Computed values

1. NH3 adsorbed at Ru(10-15) with 1.2 nm⁻² of pre-adsorbed chd, 1.69 nm² cell, chd: 1,3-cyclohexadiene: rev-vdW-DF2 shortest N-Ru distance (adsorbate N, surface Ru) 2.20 angstrom, N–H bond distance in the adsorbate 1.02 angstrom